Calculations on HoCuSb2 (space group P4/nmm) with r²SCAN+rVV10 yield a maximum plasma frequency over all directions of 6.11 eV and a ħω_p,max − ħω_p,min of 3.40 eV.
With the Bethe-Salpeter equation (on r²SCAN's bands), we obtain for LiI·H2O (space group Pmma) a total oscillator strength f_tot of the first bright exciton of 2.08 per nm³, an exciton singlet–triplet splitting of 131.8 meV, a BSE binding energy of the lowest singlet exciton of 0.545 eV and an energy separation from S1 to the first bright excitonic state of 69 meV.